Simulation summary

Q: What does Meep, on r²SCAN give for cubic Ni6 Sc12 Si1 (Im-3)?
A: The wire-grid polarisation extinction ratio for 365 nm light is 24.1 dB and the transmittance of the wire-grid polariser at a wavelength of 365 nm is 65 %.

Task: estimate the r²SCAN result for tetragonal Ca1 Hg1 O4 Zn2 (I-42m).
Answer: atomic volume 14 A^3/atom

Q: What does r²SCAN give for monoclinic Bi1 Mo1 O4 (P21/c) (temperature: 300)?
A: The four-phonon contribution to the total scattering rate of heat-carrying phonons at 300 K (BTE, r2SCAN) is 7.7 % and the thermal-conductivity-weighted median phonon mean free path at 300 K from r2SCAN BTE calculations is 14.8 nm.

Task: estimate the r²SCAN, for the best-conducting or the mean polarisation result for Hf2CN (R-3m) (remark: above a zero of ε1 at 2.31 eV that is too damped to count).
Answer: lowest plasmon resonance energy (max-conductivity or avg. polarization) 22.21 eV